First-principles data

gaseous Re(O)H⁻, quartet, anion of: hydridooxorhenium
functional: r2SCAN-D4//ωB97X-D3(BJ)
remark: the doublet is spin-contaminated, so the true gap may differ much
relative electronic energy of the doublet state (quartet = 0): 0.03 eV

gaseous TiI, name: titanium monoiodide
functional: r2SCAN-D4//ωB97X-D3(BJ)
remark: the doublet is spin-contaminated, so the true gap may differ much
relative electronic energy of the doublet state (quartet = 0): 0.62 eV

gaseous RuF6⁺, quartet, cation of: ruthenium hexafluoride
functional: PBE0-D3(BJ)//ωB97X-D3(BJ)
remark: the doublet is spin-contaminated, so the true gap may differ much; a ground state's spin is unsure; the ion may have a lower form
relative electronic energy of the doublet state (quartet = 0): 0.00 eV

gaseous CoH2Cl⁻, quartet, anion of: chlorodihydridocobalt
functional: r2SCAN-D4//ωB97X-D3(BJ)
relative electronic energy of the doublet state (quartet = 0): 0.20 eV

gaseous WCl3(NH2)⁻, quartet, anion of: amidotrichlorotungsten
functional: B2GP-PLYP-D3(BJ)//ωB97X-D3(BJ)
remark: the doublet is spin-contaminated, so the true gap may differ much
relative electronic energy of the doublet state (quartet = 0): 0.25 eV

gaseous Nb(NMe2)2, name: bis(dimethylamido)niobium
functional: r2SCAN-D4//ωB97X-D3(BJ)
remark: the doublet is spin-contaminated, so the true gap may differ much
relative electronic energy of the doublet state (quartet = 0): 0.30 eV

gaseous NbBr3⁻, quartet, anion of: niobium tribromide
functional: ωB97M-V//ωB97X-D3(BJ)
remark: the doublet is spin-contaminated, so the true gap may differ much
relative electronic energy of the doublet state (quartet = 0): 0.55 eV

gaseous TaHCl, name: chlorohydridotantalum
functional: PBE0-D3(BJ)//ωB97X-D3(BJ)
remark: the doublet is spin-contaminated, so the true gap may differ much; a ground state's spin is unsure
relative electronic energy of the doublet state (quartet = 0): 0.27 eV

gaseous RhFCl, name: chlorofluororhodium
functional: r2SCAN-D4//ωB97X-D3(BJ)
remark: the doublet is spin-contaminated, so the true gap may differ much
relative electronic energy of the doublet state (quartet = 0): 0.21 eV

gaseous WHCl2, name: dichlorohydridotungsten
functional: PBE0-D3(BJ)//ωB97X-D3(BJ)
remark: the doublet is spin-contaminated, so the true gap may differ much
relative electronic energy of the doublet state (quartet = 0): 0.57 eV

gaseous IrFCl, name: chlorofluoroiridium
functional: r2SCAN-D4//ωB97X-D3(BJ)
remark: the doublet is spin-contaminated, so the true gap may differ much
relative electronic energy of the doublet state (quartet = 0): 0.53 eV

gaseous Co(OMe)⁻, quartet, anion of: methoxocobalt
functional: B2GP-PLYP-D3(BJ)//ωB97X-D3(BJ)
remark: the doublet is spin-contaminated, so the true gap may differ much
relative electronic energy of the doublet state (quartet = 0): 0.28 eV